DFT results

harmonic transition-state theory on RPBE//rev-vdW-DF2 predicts that MoCl₂* → MoCl* + Cl* on Mo(110) precovered with 7.1 N/nm² (1.12 nm² of surface per periodic cell) (remark: the layer rearranges into a higher form than its reference, and a lower one may exist; the saddle has no imaginary mode on a rigid slab) has a log10 of the forward rate constant in s⁻¹ (200 °C) of 12.4, a log10 of the forward rate constant in s⁻¹ (300 °C) of 12.4, a log10 of the forward rate constant in s⁻¹ (400 °C) of 12.4 and a log10 of the backward rate constant in s⁻¹ (300 °C, per site at unit coverages) of 9.4.
harmonic transition-state theory on optB88-vdW//rev-vdW-DF2 predicts that the reaction CCHC(C)CHCCHC* → CHCCHC(C)CHC* + C* on Ru(10-11) (remark: the same calculation in rev-vdW-DF2 missed its lab check on barriers) has a log10 of the forward rate constant in s⁻¹ (200 °C) of 0.5, a log10 of the forward rate constant in s⁻¹ (300 °C) of 2.8, a log10 of the forward rate constant in s⁻¹ (400 °C) of 4.4 and a log10 of the backward rate constant in s⁻¹ (300 °C, per site at unit coverages) of 1.1.